Simulation summary

formula  symmetry  system  theory  remark  result
scandium(III) nitride (ScN)  Fm-3m, #225  stretched along [111], otherwise unconstrained  HSE06 on r2SCAN geometries  past the first instability in r2SCAN; on a coarse k-mesh that may miss the band edges  bandgap at the r2SCAN peak stress 0.00 eV
aluminium arsenide (AlAs)  F-43m, #216  compression ∥ [110], all other σij = 0  HSE06 on r2SCAN geometries  past the first instability in r2SCAN; on a coarse k-mesh that may miss the band edges  bandgap at the r2SCAN peak stress 0.00 eV
GaN  P63mc  cleavage through a sheet of interstitial Cu in the (10-10) plane, wurtzite structure, 1.51 Cu per nm² or 1 per 4 primitive cells of the plane, neutral cell, cut between atomic planes 1.84 Å apart, with Ga and N outermost on both sides  DFT-r2SCAN  on a k-mesh that may miss the band edges  theoretical band gap at a rigid opening of 0.25 Å 0.00 eV; theoretical band gap at a rigid opening of 0.45 Å 0.00 eV; theoretical band gap at a rigid opening of 0.65 Å 0.00 eV; theoretical band gap at a rigid opening of 0.9 Å 0.00 eV; theoretical band gap at a rigid opening of 1.4 Å 0.00 eV; theoretical band gap at a rigid opening of 2.2 Å 0.00 eV
GaAs  F-43m  ordered alloy with Sb on 1 of 8 As sites, neutral Ga8As7Sb cell of symmetry F-43m, in tension along [111], other stresses relaxed  HSE06 on r2SCAN geometries  on a coarse k-mesh that may miss the band edges  band gap at the r2SCAN peak stress (highest occupied to lowest unoccupied level, zero if the solute adds carriers) 0.00 eV
beryllium telluride (BeTe)  F-43m, #216  (111)[11-2] shear loading, all other σij = 0  HSE06 on r2SCAN geometries  on a coarse k-mesh that may miss the band edges  bandgap at the r2SCAN peak stress 0.54 eV
cadmium monosulfide (CdS)  P6_3mc, #186  wurtzite, (0001)[1-100] shear, all other stress components relaxed  DFT-r2SCAN  on a coarse k-mesh that may miss the band edges  bandgap at the r2SCAN peak stress 1.20 eV
zinc monosulfide (ZnS)  P6_3mc, #186  cleavage fracture on (0001) planes, wz, cut across a 2.34 Å interplanar spacing, Zn/S terminations on opposite sides  DFT-r2SCAN  on a k-mesh that may miss the band edges  theoretical band gap at a rigid opening of 0.15 Å 2.63 eV; theoretical band gap at a rigid opening of 0.3 Å 2.37 eV; theoretical band gap at a rigid opening of 0.45 Å 2.03 eV; theoretical band gap at a rigid opening of 0.6 Å 1.66 eV; theoretical band gap at a rigid opening of 0.64 Å 1.56 eV; theoretical band gap at a rigid opening of 0.8 Å 1.17 eV
aluminum(III) oxide (Al2O3)  R-3c, #167  decohesion at a (01-12) layer of interstitial hydrogen atoms, corundum lattice, H sheet concentration 4.1 at./nm² (1 per primitive surface unit cell), cell neutral overall, parted between atomic planes initially 1.35 Å apart, both halves ending in O  DFT-r2SCAN  on a k-mesh that may miss the band edges  theoretical band gap at a rigid opening of 2.2 Å 1.85 eV
ZrO2  P21/c  baddeleyite structure, axes a < b < c, β = 99°, in tension along [001], other stresses relaxed  DFT-r2SCAN  on a k-mesh that may miss the band edges  theoretical Eg at 0% strain in tension 4.14 eV; theoretical Eg at 1% strain in tension 4.18 eV; theoretical Eg at 2.5% strain in tension 4.28 eV; theoretical Eg at 3.8% strain in tension 4.34 eV; theoretical Eg at 5% strain in tension 4.34 eV; theoretical Eg at 6.2% strain in tension 4.33 eV
SiO2  P42/mnm  cleavage on the (100) plane, rutile-type structure, cut between atomic planes 0.47 Å apart, with O outermost on both sides  DFT-r2SCAN  on a k-mesh that may miss the band edges  theoretical band gap at a rigid opening of 0.15 Å 6.35 eV; theoretical band gap at a rigid opening of 0.3 Å 6.12 eV; theoretical band gap at a rigid opening of 0.45 Å 5.85 eV; theoretical band gap at a rigid opening of 0.6 Å 5.57 eV; theoretical band gap at a rigid opening of 0.8 Å 5.23 eV; theoretical band gap at a rigid opening of 1.05 Å 4.87 eV
aluminium nitride (AlN)  P6_3mc, #186  ordered alloy formed by replacing 1 out of every 8 Al atoms with C, wurtzite, neutral Al7CN8 cell (Cm), shear on the (10-10) plane in the [-12-10] direction, other stresses relaxed  DFT-r2SCAN  the cell distorts with no load, and only one orientation of that was followed; on a k-mesh that may miss the band edges  theoretical band gap at 17.5% shear strain (highest occupied to lowest unoccupied level, zero if the dopant adds carriers) 1.44 eV; theoretical band gap at 19% shear strain (highest occupied to lowest unoccupied level, zero if the dopant adds carriers) 1.41 eV; theoretical band gap at 21% shear strain (highest occupied to lowest unoccupied level, zero if the dopant adds carriers) 1.36 eV; theoretical band gap at 24.5% shear strain (highest occupied to lowest unoccupied level, zero if the dopant adds carriers) 1.22 eV